When CaPdSb (Pnma) is calculated with r2SCAN, the shear modulus of elasticity is 35.1 GPa, the elastic modulus is 91.5 GPa, the negative ratio of transverse to axial strain is 0.30, the crystal density is 6.56 g/cm³, the bulk modulus (K) is 75.1 GPa and the A$_U$ is 0.22.
We ran r2SCAN on Sc$_2$Ni$_2$Si (Immm, No. 71) and found that its shear modulus of elasticity is 47.1 GPa, its elastic modulus is 126 GPa, its negative ratio of transverse to axial strain is 0.34, its crystal density is 5.12 g/cm³, its bulk modulus (K) is 127 GPa and its A$_U$ is 1.8.